GGA-PBEsol predicts that Li2CdTe2 [P2_1/m] has a hole effective mass (harmonic mean over directions) of 0.351 m_0.